Calculated properties

ZnO (P63mc) with Re on 2.78% of the Zn sites (1.2×10²¹ cm⁻³), periodic array of neutral dopants, at the undoped r2SCAN lattice, site symmetry 1, no spin-orbit coupling by TASK on r2SCAN geometries (remark: not checked against measurements; another form is close in energy, and other methods may prefer it) -> theoretical mean energy of the second-lowest majority-spin in-gap impurity band relative to the VBM 0.94 eV, theoretical E − E$_{V}$ at the bottom of the second-lowest majority-spin in-gap impurity band 0.78 eV, theoretical upper edge of the second-lowest majority-spin in-gap impurity band relative to the VBM 0.98 eV, filling of the second-lowest majority-spin impurity band in the gap 100 %, share on Re of the second-lowest majority-spin impurity band in the gap 39 %, weight of the second-lowest majority-spin in-gap impurity band on the atoms neighboring Re 22 %
hexagonal SiC (4H, P6₃mc) with 1.3×10²¹ V atoms/cm³ occupying 2.78% of the C positions, dopants neutral and periodically repeated, site with 4 Si nearest neighbours (hexagonal), cell held at the undoped r2SCAN lattice, Wyckoff site symmetry m, SOC off by r²SCAN (remark: not checked against measurements; another form is close in energy, and other methods may prefer it) -> theoretical mean energy of the second-lowest majority-spin in-gap impurity band relative to the VBM 0.74 eV, theoretical E − E$_{V}$ at the bottom of the second-lowest majority-spin in-gap impurity band 0.51 eV, theoretical upper edge of the second-lowest majority-spin in-gap impurity band relative to the VBM 1.00 eV, filling of the second-lowest majority-spin impurity band in the gap 100 %, share on V of the second-lowest majority-spin impurity band in the gap 49 %, weight of the second-lowest majority-spin in-gap impurity band on the atoms neighboring V 20 %
InAlP2 (P-4m2) with C on 3.12% of the In sites (3.4×10²⁰ cm⁻³), ordered alloy, periodic array of neutral dopants, at the undoped r2SCAN lattice, site symmetry m, no spin-orbit coupling by r²SCAN (remark: not checked against measurements; another form is close in energy, and other methods may prefer it) -> theoretical mean energy of the second-lowest majority-spin in-gap impurity band relative to the VBM 1.74 eV, theoretical E − E$_{V}$ at the bottom of the second-lowest majority-spin in-gap impurity band 1.46 eV, theoretical upper edge of the second-lowest majority-spin in-gap impurity band relative to the VBM 1.94 eV, filling of the second-lowest majority-spin impurity band in the gap 0.0 %, share on C of the second-lowest majority-spin impurity band in the gap 12 %, weight of the second-lowest majority-spin in-gap impurity band on the atoms neighboring C 26 %